Computed values

| Crystal | Space group | System | Theory | Result |
|---|---|---|---|---|
| AuSn2Sb2 | Aea2, no. 41 | biaxial ε∥ = -1%, (001) plane | SevenNet-0 (machine-learned potential) | strain energy per atom 0.480 meV per atom; avg. in-plane stress (+ = tension) -0.311 GPa |
| W2MoReS8 | Pmm2 | on the lattice of W2MoReSe8 | LDA | DOS within ~0.4 eV of EF 0.272 states/eV per atom |
| WS2 | R-3m | - | PBE | DOS within ~0.2 eV of EF 0.347 states/eV per atom; avg. Fermi velocity vF 4.569 10⁵ m/s |
| ordered BaZr0.5Ti0.5O3 | P4mm, no. 99 | - | PBE | ΔEf -3.17 eV/atom |